Formula; Space group; Case; Functional; Remark; Result
W₃Mo; C2/m; -; DFT-r2SCAN; -; "a-axis lattice constant 10.50 Å; b-axis lattice constant 8.956 Å; lattice parameter c 2.738 Å"
MgPt₂Pd₈; P1̄; neutral Pd on the Pt site, 33 atoms per supercell; DFT-r2SCAN; -; "average outward relaxation of the first-neighbor shell around the defect 0.002 Å; maximum displacement of a host atom from its unrelaxed position 0.009 Å"
HgTlCl; P4/nmm; (100) surface, 6.5 Å film; HSE12; doubtful: it includes the strain energy of another functional's geometry; surface formation energy 0.13 J/m^2
CuPN₂; I4̄2d; Sn replacing P, 1-in-10 replacement; DSH; doubtful; computed max. energy gap near EF 2.876 eV
MgHgTe2; P3m1; (11-20) surface, 6.9 Å film; DFT-HSE06; -; "nearest-neighbor distance averaged over all atoms 2.759 Å; vertical distance between the film's topmost and bottommost nuclei 5.024 Å; shortest interatomic distance 2.725 Å"
LaY₂ScIn₄; R3̄m; -; DFT-PBEsol; -; volume 25.7 Å3/atom
NbPtGe; P-6m2; -; DFT-r2SCAN; -; volume 16.0 Å3/atom
Zr2MnIr2CuAl2; P-4m2; Ag substituting for Ir (site 1 of 2), 1 in 8; DFT-HSE06; doubtful: the average over energy may be far from the value at the Fermi level itself, and can even change the other way; DOS near EF (about ±0.4 eV) 0.262 states/eV per atom